D022 Al3V; AM05; DOS within ~0.2 eV of E_F: 0.252 states/eV per atom; average v_F: 2.076 10⁵ m/s
Zn4S2SeTe (I-4); DFT-LDA; formation energy from the elements: -0.72 eV/atom
CaBaSe2 (P63/mmc, hexagonal); GGA-PBEsol; low-frequency dielectric constant: 12.0
Zn4PdPt2 (I4/mmm, tetragonal); PET-OMAD-S (machine-learned potential); atomic volume: 15.2 Å³/atom
NbCu3 (P4/mmm); rSCAN; DOS within ~0.2 eV of E_F: 0.500 states/eV per atom; average v_F: 5.464 10⁵ m/s
Ca2RbCl5 (Immm, orthorhombic), pressurized to 3 GPa; GGA-PBEsol; atomic volume: 24.1 Å³/atom
EuVNiAs2 (I-4m2); GGA-PBEsol (remark: without LO-TO splitting); highest Γ-point phonon frequency: 329 1/cm
PtPd3 (R-3m); EAM (force field); atomic volume: 14.7 Å³/atom
Cd2BaRb2O4 (C2/m, monoclinic); MACE-MPA-0+D3(BJ) (machine-learned potential); atomic volume: 21.6 Å³/atom
Ti2C (R-3m); MS0; formation energy from the elements: -0.66 eV/atom
AlTe (Fm-3m, cubic); GGA-PBEsol; atomic volume: 24.3 Å³/atom
Sn4Cu2Pd (R-3m, rhombohedral); r2SCAN+rVV10; formation energy from the elements: -0.13 eV/atom